Simulation summary

We ran unimolecular rate theory on PBE0-D3(BJ) on gaseous Nb((CH3)3CN)(N(CH3)2)3 (10 Pa in 100 Pa of N2) (remark: the same calculation in ωB97M-V missed its lab check on main-group rates) and found that its upper-limit log10 k_tot (k_tot in s⁻¹), single-step unimolecular dissociation, all channels, 300 °C is -1.6 and its upper-limit log10 k_tot (k_tot in s⁻¹), single-step unimolecular dissociation, all channels, 400 °C is 1.5.

We ran unimolecular rate theory on CCSD(T)//PBE0-D3(BJ) on gaseous CuF (10 Pa diluted in 100 Pa N2) (remark: the same calculation in ωB97M-V missed its lab check on main-group rates; a large T1 diagnostic; the program warned about an electronic state) and found that its upper-limit log10 k_tot (k_tot in s⁻¹), single-step unimolecular dissociation, all channels, 100 °C is -49.7, its upper-limit log10 k_tot (k_tot in s⁻¹), single-step unimolecular dissociation, all channels, 200 °C is -37.8, its upper-limit log10 k_tot (k_tot in s⁻¹), single-step unimolecular dissociation, all channels, 300 °C is -30.0 and its upper-limit log10 k_tot (k_tot in s⁻¹), single-step unimolecular dissociation, all channels, 400 °C is -24.6.

We ran unimolecular rate theory on ωB97M(2)//PBE0-D3(BJ) on gaseous RhH(PF3)4 (10 Pa diluted in 100 Pa N2) (remark: the same calculation in ωB97M-V missed its lab check on main-group rates) and found that its upper-limit log10 k_tot (k_tot in s⁻¹), single-step unimolecular dissociation, all channels, 100 °C is 0.4, its upper-limit log10 k_tot (k_tot in s⁻¹), single-step unimolecular dissociation, all channels, 200 °C is 4.5 and its T at which k_uni,max = 0.01 s⁻¹ (upper bound, all one-step unimolecular decomposition channels) is 60 °C.